In the lab, FGdS (P4/nmm) shows a density of 6.85 g/cm³ (tetragonal PbFCl type, X-ray density). FGdS in P4/nmm was studied in DFT-r2SCAN, where its crystal density equals 6.86 g/cc, its E$_{hull}$ (compound itself excluded from the hull) equals -38 meV/atom and its atomization energy per atom equals 5.93 eV per atom.
GeMnNi$_6$Te in Cmcm was studied in r²SCAN+rVV10, where its crystal density equals 8.42 g/cc, its atomization energy per atom equals 4.62 eV per atom and its N(E$_F$) equals 0.381 per eV per atom.
Within DFT-r2SCAN, FeCo3P2 in Pmn21 is found to have a crystal density of 7.62 g/cc, an E$_{hull}$ (compound itself excluded from the hull) of 11 meV/atom, an atomization energy per atom of 4.70 eV per atom and a N(E$_F$) of 0.09 per eV per atom.
Within r²SCAN+rVV10, MgH6F8 in P-3 is found to have a crystal density of 2.10 g/cc, an E$_{hull}$ (compound itself excluded from the hull) of 12 meV/atom and an atomization energy per atom of 3.63 eV per atom.
F$_2$KO$_2$Os in C222$_1$ was studied in r²SCAN+rVV10, where its crystal density equals 6.45 g/cc, its E$_{hull}$ (compound itself excluded from the hull) equals -9 meV/atom and its atomization energy per atom equals 4.82 eV per atom.
CrN$_3$Sm$_2$ in Immm was studied in DFT-PBE, where its crystal density equals 7.91 g/cc, its E$_{hull}$ (compound itself excluded from the hull) equals 27 meV/atom and its N(E$_F$) equals 0.42 per eV per atom.
Within DFT-r2SCAN, Be$_6$HfMn$_6$ in C2/m is found to have a crystal density of 6.38 g/cc, an E$_{hull}$ (compound itself excluded from the hull) of 129 meV/atom, an atomization energy per atom of 3.81 eV per atom and a N(E$_F$) of 0.62 per eV per atom.
AsMn$_2$SiSr in P4/mmm was studied in DFT-r2SCAN, where its crystal density equals 4.89 g/cc, its E$_{hull}$ (compound itself excluded from the hull) equals 101 meV/atom, its atomization energy per atom equals 3.84 eV per atom and its N(E$_F$) equals 0.12 per eV per atom.
Within DFT-r2SCAN, SrV2O6 in C2/m is found to have a crystal density of 3.41 g/cc, an E$_{hull}$ (compound itself excluded from the hull) of 30 meV/atom and an atomization energy per atom of 5.92 eV per atom.
As$_2$BaFeMn in Cccm was studied in DFT-r2SCAN, where its crystal density equals 5.86 g/cc, its E$_{hull}$ (compound itself excluded from the hull) equals 32 meV/atom, its atomization energy per atom equals 3.94 eV per atom and its N(E$_F$) equals 0.05 per eV per atom.
Within DFT-r2SCAN, Ge$_6$La$_2$Pt in Amm2 is found to have a crystal density of 7.57 g/cc, an E$_{hull}$ (compound itself excluded from the hull) of 90 meV/atom, an atomization energy per atom of 4.70 eV per atom and a N(E$_F$) of 0.29 per eV per atom.
Within DFT-PBE, AsLaNi in P6$_3$/mmc is found to have a crystal density of 7.27 g/cc, an E$_{hull}$ (compound itself excluded from the hull) of -28 meV/atom, an atomization energy per atom of 5.06 eV per atom and a N(E$_F$) of 0.34 per eV per atom.